Computed values

We ran AM05 on neutral Be on the Zn site (Be_Zn) (site 1 of 4) in Be2Zn4SSe5 (space group P3m1, trigonal) (supercell size: 48 atoms, reference: pure elements) (remark: doubtful: it includes the strain energy of another functional's geometry) and found that its formation energy E_f is -0.11 eV.
We ran DFT-HSE06 on a neutral B vacancy (Vac_B) in NbVB (space group I4/mmm, tetragonal) (supercell size: 30 atoms, reference: pure elements) (remark: doubtful: it includes the strain energy of another functional's geometry) and found that its formation energy E_f is 3.68 eV.
We ran PET-OMat-S (machine-learned potential) on a neutral N vacancy (V_N) (next to 2 Hf and 4 Ti) in HfTi4C2N3 (space group C2/m, monoclinic) (supercell size: 30 atoms, reference: pure elements) and found that its formation energy E_f is 2.84 eV.
We ran DFT (LDA) on a neutral In vacancy (V_In) (site 2 of 2) in In2Ga2S3Se (space group R3m, rhombohedral) (supercell size: 32 atoms, reference: pure elements) (remark: doubtful: it includes the strain energy of another functional's geometry) and found that its formation energy E_f is 2.85 eV.
When the neutral Cr self-interstitial (Cr_i) in RbScCr2O8 (space group C2/m, monoclinic) (supercell size: 36 atoms, reference: pure elements) is calculated with DFT-r2SCAN (remark: doubtful), the formation energy E_f is -0.72 eV.
When neutral Se on the Si site (Se_Si) in Y8Si3Te3Se (space group R-3m, rhombohedral) (supercell size: 30 atoms, reference: pure elements) is calculated with DFT-PBEsol, the formation energy E_f is -2.22 eV.
We ran r²SCAN+D3(BJ)-ATM on a neutral Zn vacancy (site 2 of 3) in MgZn3S2Te2 (space group Pm) (32-atom cell, from the pure elements) and found that its formation energy E_f is 2.85 eV.
When a neutral As vacancy (V_As) in CaAsN (space group P21/m, monoclinic) (supercell size: 48 atoms, reference: pure elements) is calculated with PBEsol+D3(BJ) (remark: doubtful: it includes the strain energy of another functional's geometry), the formation energy E_f is 3.30 eV.